Compound, Symmetry, Functional, Result
Nb, Cccm, r2SCAN, single-crystal elastic constant C44 28.3 GPa; single-crystal elastic constant C55 20.0 GPa; single-crystal elastic constant C66 19.8 GPa
calcium tetrahydroborate, "P42/m, No. 84", r2SCAN, single-crystal elastic constant C11 28.7 GPa; single-crystal elastic constant C12 12.2 GPa; single-crystal elastic constant C13 12.0 GPa; single-crystal elastic constant C33 59.4 GPa; single-crystal elastic constant C44 11.5 GPa; single-crystal elastic constant C66 12.1 GPa
NbVMo4, "P4/mmm, No. 123", r2SCAN, single-crystal elastic constant C11 442 GPa; single-crystal elastic constant C12 144 GPa; single-crystal elastic constant C13 148 GPa; single-crystal elastic constant C33 427 GPa; single-crystal elastic constant C44 77.2 GPa; single-crystal elastic constant C66 81.7 GPa
SrAg2S2, "I41/amd, No. 141", r2SCAN, single-crystal elastic constant C11 67.3 GPa; single-crystal elastic constant C12 15.8 GPa; single-crystal elastic constant C13 32.3 GPa; single-crystal elastic constant C33 120 GPa; single-crystal elastic constant C44 13.1 GPa; single-crystal elastic constant C66 11.6 GPa
MoPd3, "R-3m, No. 166", r2SCAN, single-crystal elastic constant C11 297 GPa; single-crystal elastic constant C12 214 GPa; single-crystal elastic constant C13 120 GPa; single-crystal elastic constant C33 364 GPa; single-crystal elastic constant C44 63.1 GPa; single-crystal elastic constant C14 27.7 GPa
C8H10MnN12, "P-1, No. 2", r2SCAN+rVV10, single-crystal elastic constant C44 13.8 GPa; single-crystal elastic constant C55 7.0 GPa; single-crystal elastic constant C66 7.2 GPa; single-crystal elastic constant C14 -0.6 GPa; single-crystal elastic constant C15 0.7 GPa; single-crystal elastic constant C16 -1.2 GPa
NaNbN2, "R-3m, No. 166", r2SCAN, single-crystal elastic constant C11 424 GPa; single-crystal elastic constant C12 87.9 GPa; single-crystal elastic constant C13 38.0 GPa; single-crystal elastic constant C33 206 GPa; single-crystal elastic constant C44 57.6 GPa; single-crystal elastic constant C14 2.3 GPa
Sr2PdAl2, C2/c, r2SCAN, single-crystal elastic constant C46 3.0 GPa
LaCuZn2, Cmcm, r2SCAN, single-crystal elastic constant C11 119 GPa; single-crystal elastic constant C12 60.4 GPa; single-crystal elastic constant C13 67.8 GPa; single-crystal elastic constant C22 105 GPa; single-crystal elastic constant C23 46.0 GPa; single-crystal elastic constant C33 99.6 GPa
YIr2B2C, "I4/mmm, No. 139", r2SCAN, single-crystal elastic constant C11 349 GPa; single-crystal elastic constant C12 194 GPa; single-crystal elastic constant C13 188 GPa; single-crystal elastic constant C33 339 GPa; single-crystal elastic constant C44 39.3 GPa; single-crystal elastic constant C66 171 GPa
CaGe3Se4, "Pm, No. 6", r2SCAN+rVV10, single-crystal elastic constant C46 1.0 GPa
Sr3Ni2O6, "I4/mmm, No. 139", r2SCAN+U, single-crystal elastic constant C11 200 GPa; single-crystal elastic constant C12 86.0 GPa; single-crystal elastic constant C13 66.3 GPa; single-crystal elastic constant C33 192 GPa; single-crystal elastic constant C44 54.5 GPa; single-crystal elastic constant C66 78.1 GPa
La3YN4, "P2/c, No. 13", r2SCAN, single-crystal elastic constant C44 46.9 GPa; single-crystal elastic constant C55 74.5 GPa; single-crystal elastic constant C66 68.4 GPa; single-crystal elastic constant C15 4.6 GPa; single-crystal elastic constant C25 -9.2 GPa; single-crystal elastic constant C35 -2.0 GPa
Cu6AlSi, "Pmm2, No. 25", r2SCAN, single-crystal elastic constant C44 54.2 GPa; single-crystal elastic constant C55 64.4 GPa; single-crystal elastic constant C66 61.7 GPa
MgV4O10, "P-1, No. 2", r2SCAN+U, single-crystal elastic constant C45 3.7 GPa; single-crystal elastic constant C46 6.0 GPa; single-crystal elastic constant C56 7.2 GPa
Ho2Ti3Si4, "P41212, No. 92", r2SCAN, single-crystal elastic constant C11 217 GPa; single-crystal elastic constant C12 80.2 GPa; single-crystal elastic constant C13 60.0 GPa; single-crystal elastic constant C33 252 GPa; single-crystal elastic constant C44 82.5 GPa; single-crystal elastic constant C66 108 GPa